Computed values

## substrate-free ZrO<sub>2</sub> film with a thickness of 8 cation layers, cut parallel to the (101) plane of the polar Pca21 crystal, polar c axis, 37 Å² surface cell with 4 H<sub>2</sub>O adsorbed per face and 1 H⁺ moved from the P+ face to the P− face
one-shot HSE06 on r2SCAN+rVV10 orbitals and geometries results
remark: not checked against measurements; some molecules are loosely bound and turn easily; sensitive to the arrangement of H; the k-mesh can miss a band edge
bulk-based EA of the negatively polarized surface: 0.28 eV

## m-HfO<sub>2</sub> (-111) slab in vacuum (P21/c, 5 cation layers), NH groups replacing surface oxygen one for one, 4 per 44 Å² on each face
r2SCAN+rVV10 results
remark: not checked against measurements; sensitive to the arrangement of H; the k-mesh can miss a band edge
electron affinity measured from the bulk E<sub>C</sub> to the mean of the two surface vacuum levels: 0.34 eV